HfTa$_{4}$C$_{5}$ [C2/m, No. 12] | PET-OMAD-S (machine-learned potential) (remark: without LO-TO splitting) | top optical phonon: 674 cm-1
HfZrVS$_{6}$ [P3m1, No. 156] | LDA (remark: doubtful: it includes the strain energy of another functional's geometry) | energy of formation: -1.41 eV/atom
GeSi4 [R3m], -1.5% uniaxial strain along [11-20] | PBE | mean electron mass: 0.26 m_e
3C-GaP, uniaxially strained by -1% along [110] | PBE+D3 | lowest optical phonon at the zone centre (negative if imaginary): 351.4 cm⁻¹
PbSn$_{4}$S$_{5}$ [I4/mmm, No. 139], biaxially strained by +0.8% in the (001) plane | PBEsol | lattice constant a: 4.114 Å | lattice constant c: 28.82 Å | density: 5.733 g/cm³ | mean distance to the nearest neighbour: 2.846 Å | shortest distance from S to its first shell of neighbours: 2.822 Å | longest distance from S to its first shell of neighbours: 2.950 Å; vs experiment: unstrained PbSn4S5 (montesite): density = 5.66 g/cm³ (natural, massive; species status uncertain)
ordered GaTe$_{0.5}$Se$_{0.5}$, atomically thin sheet, uniaxial ε = +4.5% along the shortest lattice translation | PBE (remark: doubtful) | ionization energy: 5.65 eV
CdHg$_{2}$S$_{3}$ [Imm2, No. 44] | PBEsol (remark: doubtful) | shear modulus (Hill average): 15.74 GPa | Young's modulus (Hill average): 43.46 GPa | Poisson's ratio (Hill average): 0.381 | longitudinal speed of sound in a polycrystal: 3.497 km/s | transverse speed of sound in a polycrystal: 1.536 km/s | elastic Debye temperature: 175.9 K
Cd3HgSe3Te [P3m1] | PBEsol | bulk modulus: 49 GPa
TiN [P63/mmc] | PBEsol | density of states within about 0.2 eV of the Fermi level: 0.573 states/eV per atom
VPt$_{3}$Se$_{8}$ [P2/m, No. 10] | PET-OMat-S (machine-learned potential) (remark: doubtful: it includes the strain energy of another functional's geometry) | energy of formation: -0.40 eV/atom
CoCu [P4/nmm, No. 129] | AM05 | net moment: 0.76 μB/atom
SnWS2Se2, sheet | r2SCAN | work function: 5.93 eV